{"compound": "Hf4Ta3MoGe4", "space_group": "Pm, monoclinic", "method": "MACE-MPA-0 (machine-learned potential)", "volume per atom [Å^3/atom]": 17.8}